Computed values

Crystal	Case	Functional	On-site force constant (stiffest axis, with all other atoms held) [eV/Å²]	On-site force constant (middle axis, with all other atoms held) [eV/Å²]	On-site force constant (softest axis, with all other atoms held) [eV/Å²]
zinc-blende silicon carbide	$\mathrm{B_{Si}}$–$\mathrm{V_{C}}$ pair, 3C polytype, charge +1, C3v symmetry, atom: the defect's B, with 3 C as neighbours	r²SCAN	22.6	22.5	14.8